Computed values

formula & space group & system & method & calculated band gap [eV] \\
\hline
BaCa3O4 & C2/m & -2.25% (010) biaxial strain & r²SCAN+rVV10 & 3.28 \\